BaZr<sub>12</sub>C<sub>9</sub>O<sub>6</sub> (No. 123) by r²SCAN => net magnetic moment 0.0 μB per atom
Na<sub>4</sub>In<sub>2</sub>Te<sub>3</sub> (No. 166) by r2SCAN+rVV10 => net magnetic moment 0.0 μB per atom
Sr<sub>3</sub>Ca<sub>3</sub>RhPd<sub>2</sub> (No. 174) by r²SCAN => net magnetic moment 0.0 μB per atom
CsHf<sub>3</sub>Ru<sub>3</sub>Ir<sub>8</sub>Sb<sub>2</sub> (No. 123) by r²SCAN (remark: the magnetic order is undecided) => net magnetic moment 0.0 μB per atom